Task: estimate the PBEsol (partly with r2SCAN force constants) + T-matrix and Boltzmann transport result for an interstitial Ni atom in m-hafnium(IV) oxide (charge state +2, free-carrier scattering neglected, defect concentration 1 × 10²⁰ cm⁻³, T = 300 K, RTA) (remark: the same calculation in r2SCAN missed its lab check on dopants that give free carriers; the defect's scattering is probably a little low; the host's anharmonic force constants fit less well than usual).
Answer: 50% accumulation frequency of the lattice thermal conductivity 2.1 THz and phonon mean free path at 50% cumulative thermal conductivity 42 nm

Task: estimate the HSE06 (partly with r2SCAN force constants) + T-matrix and Boltzmann transport result for Ag on Al's site in α-Al2O3 (R-3c) (charge -2, Ag relaxed off the site, no free-carrier scattering, 1e20 defects/cm³, 300 K, relaxation-time approximation) (remark: the same calculation in r2SCAN missed its lab check on dopants that give free carriers; the defect's scattering is probably a little low; may not be converged in the phonon mesh).
Answer: 50% accumulation frequency of the lattice thermal conductivity 5.2 THz and phonon mean free path at 50% cumulative thermal conductivity 34 nm

Task: estimate the PBEsol (partly with r2SCAN force constants) + T-matrix and Boltzmann transport result for O on P's site in zinc-blende InP (F-43m) (neutral, 1 unpaired electron, 1e20 defects/cm³, 300 K, relaxation-time approximation) (remark: the same calculation in r2SCAN missed its lab check; leaves out scattering by the defect's spin or reorientation).
Answer: 50% accumulation frequency of the lattice thermal conductivity 1.3 THz and phonon mean free path at 50% cumulative thermal conductivity 510 nm

Q: What does HSE06 (partly with r2SCAN force constants) + T-matrix and Boltzmann transport give for a B-for-N substitution in aluminium nitride (AlN) (RTA at 300 K, 1×10²⁰ cm⁻³ defects in the +4 charge state, B displaced on relaxation into an interstitial–vacancy-like pair, without phonon–carrier scattering) (remark: the same calculation in r2SCAN missed its lab check on dopants that give free carriers; the defect's scattering is probably a little low)?
A: The 50% accumulation frequency of the lattice thermal conductivity is 2.6 THz and the phonon mean free path at 50% cumulative thermal conductivity is 880 nm.

Q: What does PBEsol (partly with r2SCAN force constants) + T-matrix and Boltzmann transport give for a Pt-for-Ge substitution in zinc-blende GeSi (#216) (chemically ordered cell with 1 × 10²⁰ neutral defects per cm³, at 300 K within the relaxation time approximation) (remark: the same calculation in r2SCAN missed its lab check; rough, as its electronic state depends on the k-points; the real, disordered material conducts heat much less well; rough, as an atom is too loosely held to be harmonic; the force constants are rough)?
A: The 50% accumulation frequency of the lattice thermal conductivity is 3.1 THz and the phonon mean free path at 50% cumulative thermal conductivity is 29 nm.

Q: What does HSE06 (partly with r2SCAN force constants) + T-matrix and Boltzmann transport give for a Zr-for-Si substitution in 4H-carborundum (1×10²⁰ cm⁻³ neutral defects on silicon k sites in 4H, relaxation time approximation at 300 K) (remark: the same calculation in r2SCAN missed its lab check; from a small supercell, whose images affect the defect strongly)?
A: The 50% accumulation frequency of the lattice thermal conductivity is 2.6 THz and the phonon mean free path at 50% cumulative thermal conductivity is 1300 nm.

Q: What does r2SCAN + T-matrix and Boltzmann transport give for Al on B's site in BN (F-43m) (neutral, 1e20 defects/cm³, 300 K, relaxation-time approximation) (remark: this method missed its lab check)?
A: The 50% accumulation frequency of the lattice thermal conductivity is 7.1 THz and the phonon mean free path at 50% cumulative thermal conductivity is 390 nm.

Q: What does r2SCAN + T-matrix and Boltzmann transport give for an interstitial Na atom in zinc-blende boron monoarsenide (charge state +1, free-carrier scattering neglected, defect concentration 1 × 10²⁰ cm⁻³, T = 300 K, RTA) (remark: this method missed its lab check on dopants that give free carriers)?
A: The 50% accumulation frequency of the lattice thermal conductivity is 3.1 THz and the phonon mean free path at 50% cumulative thermal conductivity is 500 nm.